Task: estimate the r²SCAN+rVV10 result for Bi2SnPbRb2 (space group P3m1).
Answer: average Bader volume of Rb 31.8 Å^3, average Bader volume of Pb 43.4 Å^3, average Bader volume of Sn 42.8 Å^3 and average Bader volume of Bi 47.4 Å^3

Q: What does r²SCAN+rVV10 give for NpTl2Cl4F2 (space group C2/m)?
A: The main component V_zz of the EFG tensor at F is 4.33 ×10²¹ V/m² and the fluorine electric field gradient (EFG) asymmetry parameter is 0.25.

Q: What does r²SCAN give for K2NbSi6O15 (space group P-1)?
A: The average niobium spin moment with its induced spin polarisation included is 1 μB.

Q: What does r²SCAN give for NbLa3O7 (space group C2221)?
A: The main component V_zz of the EFG tensor at Nb is 9.99 ×10²¹ V/m², the niobium electric field gradient (EFG) asymmetry parameter is 0.42, the Nb quadrupolar coupling magnitude is 77.3 MHz and the highest pure quadrupole resonance frequency of niobium is 12.7 MHz.

Q: What does r²SCAN+rVV10 give for PtPb2Br8 (space group C2/m)?
A: The average QTAIM charge of Pb is 1.19 e, the average QTAIM charge of Pt is 0.65 e and the average QTAIM charge of Br is -0.38 e.

Q: What does r²SCAN give for AgInO5S (space group C2/c)?
A: The effective mass of electrons is 0.42 m0.

Task: estimate the HSE result for U3Cu2Se7 (space group P63).
Answer: calculated electronic band gap 0.9 eV

Q: What does r²SCAN shifted to the HSE06 gap give for Zn3Al2SeS5 (space group R3)?
A: The direct absorption onset at α = 1 μm⁻¹ is 3.65 eV, the calculated absorption onset relative to the band gap is 0.21 eV, the direct absorption onset at α = 10 μm⁻¹ is 4.52 eV, the direct absorption coefficient at 589 nm is 0.00 per μm and the ideal PCE at 0.5 μm absorber thickness (direct transitions only) is 0.9 %.

Q: What does r²SCAN give for ZnTi2N (space group R-3m)?
A: The plasma frequency ω_p is 3.85 eV, the √⟨v_F²⟩ is 3.46 ×10⁵ m/s, the ρ·λ is 12.6 ×10⁻¹⁶ Ω m², the plasma frequency along the direction where it is lowest is 3.60 eV, the maximum plasma frequency is 3.97 eV and the product of resistivity and electron mean free path along the most favourable axis is 11.5 ×10⁻¹⁶ Ω m².

Task: estimate the r²SCAN+U result for ZnNiCoO9P2 (space group Pnma).
Answer: formation energy from the elements -1.8 eV atom⁻¹

Task: estimate the r²SCAN result for Pd2CeGe2 (space group I4/mmm).
Answer: average QTAIM charge of Ce 1.60 e, average QTAIM charge of Pd -0.59 e and average QTAIM charge of Ge -0.21 e

Task: estimate the r²SCAN result for RhV11 (space group Immm).
Answer: elastic constant C44 41.1 GPa, elastic constant C55 85.3 GPa and elastic constant C66 44.1 GPa